monoclinic Ge5Sb2Te5 (space group Cm) was studied in r²SCAN+D4, where its volume per atom equals 28.4 Å³/atom.

Within r²SCAN+rVV10, KNi2GeP (space group Pnma) is found to have a ΔE_f of -0.39 eV/atom.

Within r²SCAN+rVV10, tetragonal KBiPd2O4 (space group P4/mmm) is found to have a theoretical E_gap of 0.00 eV.

Within r2SCAN, tetragonal BiCuF6 (space group P42/m) is found to have a volume per atom of 12.3 Å³/atom.

tetragonal LiBi (space group P4/mmm) was studied in r2SCAN, where its calculated density equals 7.50 g/cm^3, its E_hull (compound itself excluded from the hull) equals 17 meV atom⁻¹, its E_coh per atom equals 2.33 eV/atom and its total density of states (TDOS) at E_F equals 0.31 per eV per atom. In the lab, it shows a density of 7.43 g/cm³ (tetragonal, X-ray).

monoclinic Lu2HgF8 (space group Cm) was studied in r2SCAN, where its ΔE_f equals -3.59 eV/atom.

Within derived from the RPA on formation and cohesion (on PBEsol's orbitals), orthorhombic Ca3VN3 (space group Cmcm) is found to have a RPA-calculated energy of formation per atom of nitrogen of -2.56 eV.

monoclinic NaFeIr2O8 (space group P2/c) was studied in HSE06, where its ΔE_f equals -0.89 eV/atom.

Within LDA, La5Sb3As (space group P63/mcm) is found to have a ΔE_f of -1.23 eV/atom.

Within r2SCAN, tetragonal MnPdO4 (space group I41md) is found to have a max. atomic moment of 2.38 Bohr magnetons, a J_s of 0.00 T and a min(E_non-FM) − E_FM of -36 meV per magnetic atom.

Ti2NbRu (space group Fm-3m) was studied in r2SCAN (remark: the magnetic order is undecided), where its net spin moment equals 0.15 μ_B/atom.

vacancy-ordered double perovskite rubidium hexabromotitanate(IV) was studied in PBE, where its volume per atom equals 35.0 Å³/atom.

trigonal CsTaI6 (space group P-31c) was studied in r²SCAN+rVV10, where its volume per atom equals 49.3 Å³/atom.

hexagonal ScAuGe (space group P-62m) was studied in r2SCAN, where its theoretical E_gap equals 0.00 eV.

Within r²SCAN+rVV10, rhombohedral BaZrB2S6 (space group R-3) is found to have a ΔE_f of -1.22 eV/atom.

tetragonal BaNb7O9 (space group P4/mmm) was studied in r2SCAN, where its calculated density equals 7.04 g/cm^3, its E_hull (compound itself excluded from the hull) equals -3 meV atom⁻¹, its E_coh per atom equals 6.79 eV/atom and its total density of states (TDOS) at E_F equals 0.21 per eV per atom.